Computed values

r2SCAN gives Pd2AuAl (P4/mmm, no. 123) a ΔEf of -0.6 eV per atom.